{"compound": "C9H16O", "space_group": "P3_1", "method": "r²SCAN+rVV10 shifted to the HSE06 gap", "long-wavelength refractive index": 1.61, "electronic dielectric constant": 2.58, "n(589 nm)": 1.62, "optical anisotropy Δn in the long-wavelength limit": 0.010, "optical birefringence at 589 nm": 0.011, "νd": 69}